Simulation summary

Within rev-vdW-DF2, ScGe2SbTe5 [P3m1] ((0001)-plane biaxial strain: +1.5%, cell clamped out of plane) is found to have a hole effective mass (harmonic mean over directions) of 0.175 mₑ, a strain energy per atom of 3.908 meV per atom and an avg. in-plane stress (+ = tension) of 1.432 GPa.

Li2TeO3 [Cc] (+0.5% (100) biaxial strain) was studied in mBJ (remark: doubtful), where its hole effective mass (harmonic mean over directions) equals 2.485 mₑ.

Within GFN1-xTB (tight binding), ordered W0.5Mo0.5S2 [P-6m2] ((0001)-plane biaxial strain: +3%, cell clamped out of plane) (remark: doubtful: it relaxed to a cell whose proportions differ from the given one's by over 8%) is found to have a hole effective mass (harmonic mean over directions) of 0.687 mₑ, a strain energy per atom of 20.04 meV per atom and an avg. in-plane stress (+ = tension) of 5.848 GPa.

Within RPBE, a sheet of Hf3S5Se (+1.5% biaxial strain in its plane) is found to have a hole effective mass (harmonic mean over directions) of 0.275 mₑ, a strain energy per atom of 4.013 meV per atom and an avg. in-plane σ_2D (tension > 0) of 1.266 N/m.

ordered PbZr0.5Hf0.5O3 [P4/mmm] was studied in DFT (PBE) (remark: doubtful), where its hole effective mass (harmonic mean over directions) equals 1.739 mₑ.

Within rSCAN, CaCdSn6S8 [P-42m] (remark: doubtful) is found to have a hole effective mass (harmonic mean over directions) of 0.593 mₑ.

Within DFT (LDA), SrPbHfTiO6 [Pmmm] is found to have a hole effective mass (harmonic mean over directions) of 0.485 mₑ.

La4Y2O9 [C2/m] was studied in DFT (PBEsol), where its hole effective mass (harmonic mean over directions) equals 1.888 mₑ.

Within DFT (PBE), HfSnTi2O8 [P2] (remark: doubtful) is found to have a hole effective mass (harmonic mean over directions) of 2.792 mₑ.

YSc2In2N5 [R-3m] was studied in WC, where its hole effective mass (harmonic mean over directions) equals 0.414 mₑ.

marcasite FeS2 [Pnnm] (+1.5% (001) biaxial strain) was studied in DFT (PBE) (remark: doubtful), where its hole effective mass (harmonic mean over directions) equals 0.878 mₑ.

Within DFT (LDA), Pb2SnTiO6 [Pmm2] (+0.8% (001) biaxial strain) (remark: doubtful) is found to have a hole effective mass (harmonic mean over directions) of 0.628 mₑ.

aktashite (Cu6Hg3As4S12) (+0.5% uniaxial strain parallel to [0001]) was studied in revPBE+D3(BJ), where its hole effective mass (harmonic mean over directions) equals 0.271 mₑ and its axial stress under uniaxial loading (tensile positive) equals 0.395 GPa.

Within DFT (PBE), ordered Ga1.5Al1.5Sb1.5As0.5Bi [Cm] (under 4.5 GPa pressure) is found to have a hole effective mass (harmonic mean over directions) of 0.089 mₑ.

Within DFT (LDA), Mg4CI4 [I4/mmm] is found to have a hole effective mass (harmonic mean over directions) of 0.515 mₑ.

Within DFT (LDA), PbCd2I6 [R3m] is found to have a hole effective mass (harmonic mean over directions) of 0.855 mₑ.

B2NP [Pmm2] was studied in PBE+D3(BJ), where its hole effective mass (harmonic mean over directions) equals 0.537 mₑ.

Y3ScO6 [R3] (+0.5% (10-10) biaxial strain) was studied in DFT (LDA) (remark: doubtful), where its hole effective mass (harmonic mean over directions) equals 2.721 mₑ.

Within mBJ, ordered AgGa0.5Al0.5O2 [C2/m] (under 20 GPa pressure) (remark: doubtful) is found to have a hole effective mass (harmonic mean over directions) of 1.290 mₑ.

Sr2LaNbO6 [I4/m] was studied in revTPSS (remark: doubtful), where its hole effective mass (harmonic mean over directions) equals 2.147 mₑ.

ordered Sn0.25Ge0.25Si0.5O2 [Pm] was studied in DFT (r2SCAN), where its hole effective mass (harmonic mean over directions) equals 1.388 mₑ.

HfSi3O8 [P3m1] (constrained to the GeSi3O8 lattice) was studied in DFT (r2SCAN) (remark: doubtful), where its hole effective mass (harmonic mean over directions) equals 1.625 mₑ.

Within DFT (PBEsol), GeSi3 [Cm] (+1% uniaxial strain along [100]) is found to have a hole effective mass (harmonic mean over directions) of 0.180 mₑ, a strain energy per atom of 0.963 meV per atom and an axial stress under uniaxial loading (tensile positive) of 1.490 GPa.

Within optB88-vdW, HfSnS4 [P-3m1] (-0.8% uniaxial strain along [11-20]) is found to have a hole effective mass (harmonic mean over directions) of 0.903 mₑ.

Within DFT (PBEsol), BaTiO3 [Amm2] (+2% uniaxial strain along [010]) is found to have a hole effective mass (harmonic mean over directions) of 1.216 mₑ, a strain energy per atom of 3.026 meV per atom and an axial stress under uniaxial loading (tensile positive) of 3.973 GPa.

ordered InGa0.5Al0.5O3 [R3] was studied in vdW-DF-cx, where its hole effective mass (harmonic mean over directions) equals 1.665 mₑ.

ordered Ba0.5Sr0.5Mg2Bi2 [P-3m1] was studied in DFT (PBE), where its hole effective mass (harmonic mean over directions) equals 0.086 mₑ.

Ba3SrNb2O9 [P63/mmc] (+0.75% uniaxial strain parallel to [1-100]) was studied in DFT (PBEsol), where its hole effective mass (harmonic mean over directions) equals 2.286 mₑ, its strain energy per atom equals 0.291 meV per atom and its axial stress under uniaxial loading (tensile positive) equals 0.899 GPa.

LaScNb2O8 [I-4] (+1.5% uniaxial strain along [001]) was studied in mBJ (remark: doubtful), where its hole effective mass (harmonic mean over directions) equals 2.019 mₑ.

ordered SnHf0.5Zr0.5O3 [P4/mmm] was studied in LAK (remark: doubtful), where its hole effective mass (harmonic mean over directions) equals 0.436 mₑ.

ordered Mg0.2Zn0.8S0.6Se0.4 [R3m] was studied in rSCAN, where its hole effective mass (harmonic mean over directions) equals 0.417 mₑ.

SnSiO4 [C2221] was studied in WC, where its hole effective mass (harmonic mean over directions) equals 4.073 mₑ.